Simulation summary

formula; system; theory; remark; reaction threshold energy from thermochemistry at 0 K [eV]
SiH2Br + I⁺ + 2e⁻ channel in the electron ionization of gas-phase SiH2BrI; -; PBE0-D3(BJ)//ωB97X-D3(BJ); not checked against measurements; 13.46
gas-phase dissociative ionization e⁻ + Rh(hfac)(CO)2 → Rh(hfac)(CO) + CO⁺ + 2 e⁻; hfac: hexafluoroacetylacetonato; r2SCAN-D4//ωB97X-D3(BJ); not checked against measurements; 16.33